Au6AlSi (space group P2_1, No. 4) | DFT (r2SCAN) | atomic volume: 18.0 Å3/atom
Ba3Cu2Ga (space group P6_3/mmc, No. 194) | DFT (r2SCAN) | atomic volume: 36.7 Å3/atom
NaBa3Y(BO3)3Cl (space group C222_1, No. 20) | DFT (r2SCAN) | theoretical bandgap energy: 4.00 eV
ZrBe2C2 (space group P-3m1, No. 164) | DFT (r2SCAN) | heat of formation: -0.50 eV atom⁻¹